Cd₂Nb₂O₇ (C2/m); HSE06+BSE; median optical transition energy E_med: 7.429 eV
Cu₂Ag₂TiTe₄ (C2); revPBE0; median optical transition energy E_med: 4.513 eV
Cd2ZrO4 (P4322); DFT (PBEsol); median optical transition energy E_med: 6.894 eV
Mg₂AgGaSe₃S (Cm); TASK; median optical transition energy E_med: 7.738 eV
Tl₃AgH₄ (Imm2); DFT (r2SCAN); median optical transition energy E_med: 3.012 eV
Ti₂Pt₂InSb (I4̄2d); DFT (r2SCAN); median optical transition energy E_med: 2.632 eV
Cu₃PS₄ (I4̄2m); DFT (PBEsol); median optical transition energy E_med: 3.799 eV
RhPS (P2₁3); DFT (PBEsol); median optical transition energy E_med: 3.462 eV